Formula & Symmetry & Method & Result \\
\hline
zirconium copper arsenide Zr$_2$CuAs$_4$ & P$\bar{4}$m2 & DFT-PBEsol & wavenumber of the lowest-lying optical phonon at the Brillouin zone centre (negative if imaginary) 83.93 cm⁻¹; phonon-limited in-plane resistivity ρ$_{ab}$ at 300 K 12.62 μΩ·cm; phonon-limited resistivity along the c axis at 300 K 61.59 μΩ·cm; λ$_e$-ph 0.284; mean free path l$_e$ of conduction electrons at 300 K 12.17 nm \\
LaNi4Si & Cmmm & HSE12s+SOC & cell volume per atom 14.0 Å³/atom \\
CaPdGa2Sn & I4mm & DFT (LDA) & formation energy per atom -0.61 eV atom⁻¹ \\
CaMoN2 & P63/mmc & DFT-PBEsol & cell volume per atom 11.0 Å³/atom \\